Simulation summary

CuPd2Mg in No. 225, (110) slab, film 4.3 angstroms in thickness by HSE => N(E) within ~0.2 eV of EF 0.220 states/eV per atom
Bi2Sc4O in No. 139, (100) slab, film 10.7 angstroms in thickness by HISS => N(E) within ~0.2 eV of EF 0.531 states/eV per atom
AlGa2AgLa in No. 119 by GGA-PBEsol => N(E) within ~0.2 eV of EF 0.255 states/eV per atom
TaMo2C in P63/mmc, (11-20) surface, 7.5 Å film by r2SCAN+SOC => N(E) within ~0.2 eV of EF 0.770 states/eV per atom
CsCl-type CdLu in No. 221 by rMS-RPBEl => N(E) within ~0.2 eV of EF 0.705 states/eV per atom, ⟨vF⟩ 5.362 10⁵ m/s
fluorite-type PtSn2 in Fm-3m, (311) surface, 3.9 Å film by HSE => N(E) within ~0.2 eV of EF 0.557 states/eV per atom
Nb4Au in C2/m, (001) surface, 21.7 Å film by HSEsol => N(E) within ~0.2 eV of EF 0.689 states/eV per atom
PtCaP in No. 187, (11-20) slab, film 22.1 angstroms in thickness by GGA-PBEsol => N(E) within ~0.2 eV of EF 0.481 states/eV per atom
V4Mo4Cr in I4/mmm, (110) surface, 6.4 Å film by HSE => N(E) within ~0.2 eV of EF 0.808 states/eV per atom
La3Ni3Ge2 in Cmcm, (010) surface, 10.3 Å film by BEEF-vdW => N(E) within ~0.2 eV of EF 0.770 states/eV per atom
Ni6Pt2Fe in No. 12, (001) slab, film 14.4 angstroms in thickness by r²SCAN => N(E) within ~0.2 eV of EF 0.893 states/eV per atom, spin polarisation near the Fermi level -68.47 %, largest on-site spin moment 3.201 Bohr magnetons
CuMo4Nb5 in No. 123 by HSE12s => N(E) within ~0.2 eV of EF 0.683 states/eV per atom
Co2RhLa6 in No. 162, (11-20) slab, film 3.5 angstroms in thickness by HISS => N(E) within ~0.2 eV of EF 0.873 states/eV per atom
PdTi2N in No. 166, (11-20) slab, film 7.3 angstroms in thickness by GGA-PBEsol => N(E) within ~0.2 eV of EF 0.737 states/eV per atom
PdRh2Si2 in No. 127 by r2SCAN+D3(BJ)-ATM => N(E) within ~0.2 eV of EF 0.365 states/eV per atom
Ga2Zn2Sc in No. 139, (100) slab, film 7.8 angstroms in thickness by GGA-PBEsol (remark: doubtful) => N(E) within ~0.2 eV of EF 0.666 states/eV per atom
MgZn6Ga2 in Immm, (010) surface, 11.1 Å film by r2SCAN+D3(BJ) => N(E) within ~0.2 eV of EF 0.312 states/eV per atom
BaCaAg2Zn2 in P-3m1, (11-20) surface, 9.3 Å film by GGA-PBEsol => N(E) within ~0.2 eV of EF 0.627 states/eV per atom
HfPdNiAl in P-6m2, (11-20) surface, 6.2 Å film by HISS => N(E) within ~0.2 eV of EF 0.538 states/eV per atom
Co2AlSi in P4/mmm by GGA-PBEsol => N(E) within ~0.2 eV of EF 0.468 states/eV per atom, ⟨vF⟩ 3.633 10⁵ m/s, GH 107.1 GPa, E_Hill 274.8 GPa, C11 374.9 GPa, C12 109.5 GPa
Nb6C5N in No. 162, (10-10) slab, film 9.2 angstroms in thickness by GGA-PBEsol => N(E) within ~0.2 eV of EF 0.594 states/eV per atom
AlB2-type hafnium diboride in No. 191, (10-11) slab, film 14.9 angstroms in thickness by GGA-PBEsol => N(E) within ~0.2 eV of EF 0.184 states/eV per atom
CrV in No. 65, (010) slab, film 6.2 angstroms in thickness by r2SCAN+rVV10 => N(E) within ~0.2 eV of EF 1.145 states/eV per atom
CoRuCaSi2 in No. 119, (100) slab, film 12.0 angstroms in thickness by BLYP => N(E) within ~0.2 eV of EF 0.597 states/eV per atom
AlIn2Sr2 in No. 12, (100) slab, film 10.4 angstroms in thickness by OFR2 => N(E) within ~0.2 eV of EF 0.866 states/eV per atom
Ba2AuO4 in I4/mmm by optPBE-vdW => N(E) within ~0.2 eV of EF 0.096 states/eV per atom
RhMoTi3 in No. 63, (001) slab, film 6.6 angstroms in thickness by r²SCAN => N(E) within ~0.2 eV of EF 0.838 states/eV per atom
RhScLaSi2 in No. 119 by TASK => N(E) within ~0.2 eV of EF 0.464 states/eV per atom
Rh3Ir in No. 139, (100) slab, film 7.6 angstroms in thickness by r2SCAN+SOC => N(E) within ~0.2 eV of EF 1.762 states/eV per atom
gamma′-trinickel aluminide, (311) slab, film 5.3 angstroms in thickness by GGA-PBEsol => N(E) within ~0.2 eV of EF 1.155 states/eV per atom, spin polarisation near the Fermi level -34.46 %, largest on-site spin moment 0.464 Bohr magnetons
In3Rh2Ir, slab cut parallel to the (010) plane, ≈13-Å-thick layer, film plane {110} in the underlying cubic frame by GGA-PBEsol => N(E) within ~0.2 eV of EF 0.530 states/eV per atom
WMoSi2 in P4mm by GGA-PBEsol => N(E) within ~0.2 eV of EF 0.311 states/eV per atom, ⟨vF⟩ 4.392 10⁵ m/s, GH 163.1 GPa, E_Hill 400.4 GPa, C11 378.0 GPa, C12 169.6 GPa